Calculated properties

At the PET-OMat-S (machine-learned potential) level, La₃InSi [Pm3̄m] (remark: without LO-TO splitting) shows an ω_max(Γ) of 270 1/cm.
According to PET-MAD-S 1.6 (machine-learned potential), Mg₃GaAs [Pm3̄m] (remark: without LO-TO splitting) has an ω_max(Γ) of 417 1/cm.
According to GGA-PBE, NbSiAs [P4/nmm] (remark: without LO-TO splitting) has an ω_max(Γ) of 405 1/cm.
At the GGA-PBEsol level, PdP2 [C2/c] (remark: without LO-TO splitting) shows an ω_max(Γ) of 458 1/cm.
At the SevenNet-0+D3(BJ) (machine-learned potential) level, ZnSnO₂ [P4mm] (remark: doubtful: it relaxed to a cell whose proportions differ from the given one's by over 8%; without LO-TO splitting) shows an ω_max(Γ) of 472 1/cm.
According to SevenNet-l3i5 (machine-learned potential), CaSb₂TiS₆ [R3] (remark: without LO-TO splitting) has an ω_max(Γ) of 319 1/cm.
At the PET-OMat-S (machine-learned potential) level, In₂AlN₂As [P3m1] (remark: without LO-TO splitting) shows an ω_max(Γ) of 554 1/cm.
According to PET-MAD-S 1.6 (machine-learned potential), HfMoN₂ [P6̄m2] (remark: without LO-TO splitting) has an ω_max(Γ) of 655 1/cm.